Simulation summary

potassium sulphide (K₂S) (Fm3̄m, #225), (111) slab, 8.5 Å slab by r2SCAN → nearest-neighbor distance averaged over all atoms 3.204 angstrom, vertical distance between the film's topmost and bottommost nuclei 6.395 angstrom, closest atom–atom distance 3.199 angstrom
B2 IrAl (Pm-3m), (110) surface, 4.2 Å film by PBE → WF 5.0 eV